PBE0-D3(BJ) run on gas-phase reaction GaH2(OH) → GaH(OH) + H finished: Ga-H distance to the leaving ligand in the reactant = 1.549 Å, total Wiberg-Mayer bond order to the leaving ligand = 0.91, relaxed force constant of the bond that breaks = 231 N/m, Bader charge on the leaving ligand in the reactant = -0.38 e, electronic dissociation energy to unrelaxed fragments = 334 kJ/mol
PBE0-D3(BJ) run on the gas-phase reaction GaH → Ga + H finished: Ga-H distance to the leaving ligand in the reactant = 1.674 Å, total Wiberg-Mayer bond order to the leaving ligand = 0.96, relaxed force constant of the bond that breaks = 145 N/m, Bader charge on the leaving ligand in the reactant = -0.51 e, electronic dissociation energy to unrelaxed fragments = 275 kJ/mol
PBE0-D3(BJ) run on gas-phase reaction GaH2(NH2) → GaH(NH2) + H finished: Ga-H distance to the leaving ligand in the reactant = 1.545 Å, total Wiberg-Mayer bond order to the leaving ligand = 0.94, relaxed force constant of the bond that breaks = 235 N/m, Bader charge on the leaving ligand in the reactant = -0.39 e, electronic dissociation energy to unrelaxed fragments = 347 kJ/mol
PBE0-D3(BJ) run on gas-phase reaction GaHF2 → GaF2 + H finished: Ga-H distance to the leaving ligand in the reactant = 1.519 Å, total Wiberg-Mayer bond order to the leaving ligand = 0.91, relaxed force constant of the bond that breaks = 262 N/m, Bader charge on the leaving ligand in the reactant = -0.28 e, electronic dissociation energy to unrelaxed fragments = 337 kJ/mol